{"formula": "K2ZnPo2", "sg": "Ibam, no. 72", "xc": "LC-ωPBE", "computed widest gap near the Fermi level [eV]": 6.020, "computed gap between filled and empty levels [eV]": 6.020}
{"formula": "Sc2HfP2", "sg": "P4/mbm, no. 127", "case": "Te_{P} center, site fraction 1/16", "xc": "AM05", "density of states within about 0.4 eV of the Fermi level [states/eV per atom]": 0.704}
{"formula": "(100) HfNiGe2 surface", "sg": "Pmn21, no. 31", "case": "5.8 Å thick", "xc": "PBEsol", "work function [eV]": 4.38}
{"formula": "Ba2Bi2O2Te3", "sg": "C2/m", "case": "neutral Te interstitial, 27-atom cell", "xc": "rMS-RPBEl", "computed widest gap near the Fermi level [eV]": 0.572, "computed gap between filled and empty levels [eV]": 0.572}
{"formula": "(100) LiAs surface", "sg": "P21/c, no. 14", "case": "10.2 Å thick", "xc": "HSE06", "electron affinity [eV]": 2.71}
{"formula": "Hf4Sb2AsP", "case": "(11-20)-oriented film, thickness of about 8 Å, with substitution of the outermost P by Bi", "xc": "vdW-DF3-opt2", "work function [eV]": 4.38}
{"formula": "CdHg4SSe4", "sg": "Imm2, no. 44", "case": "neutral S_{i} center, periodic cell with 30 atoms", "xc": "SCAN0", "computed widest gap near the Fermi level [eV]": 1.153, "computed gap between filled and empty levels [eV]": 1.153}
{"formula": "Sb2SnTeSe4", "sg": "P1, no. 1", "xc": "HSE06+D3", "mean distance from Te to its 2 nearest neighbours [Å]": 2.793}
{"formula": "Ni3Al2ZnGa", "sg": "C2/m", "xc": "MACE-MPA-0 (machine-learned potential)", "bulk modulus [GPa]": 133}
{"formula": "(010) Ga4AlAsSb4 surface", "sg": "Cm, no. 8", "case": "8.5 Å thick", "xc": "LDA", "ionization energy [eV]": 4.78}
{"formula": "Ag2Cu2Al", "sg": "P3m1", "case": "neutral Ag vacancy (next to 6 Ag and 6 Cu), 40-atom cell, from the pure elements", "xc": "optB88-vdW", "remark": "doubtful: it includes the strain energy of another functional's geometry", "formation energy [eV]": 0.65}
{"formula": "(010) LaFe2C2 surface", "sg": "Fddd, no. 70", "case": "8.5 Å thick", "xc": "optB88-vdW", "density of states within about 0.2 eV of the Fermi level [states/eV per atom]": 0.530}
{"formula": "Hf2S3", "case": "(010) film, about 11 Å thick, with O for the outermost S", "xc": "PBEsol", "work function [eV]": 3.10}
{"formula": "Se", "sg": "Pm-3m", "case": "Br substituting for Se, 1 in 32", "xc": "PBEsol+D3(BJ)", "density of states within about 0.4 eV of the Fermi level [states/eV per atom]": 0.535}
{"formula": "BiSb3Se2Te4", "sg": "Pm, no. 6", "xc": "r²SCAN0", "remark": "doubtful: it includes the strain energy of another functional's geometry", "energy of mixing from Sb2SeTe2 and Bi2SeTe2 in the R-3m structure [meV/atom]": 1.156}
{"formula": "La4Ge3", "sg": "I-43d, no. 220", "xc": "r²SCAN-L", "remark": "doubtful", "density of states within about 0.4 eV of the Fermi level [states/eV per atom]": 0.461}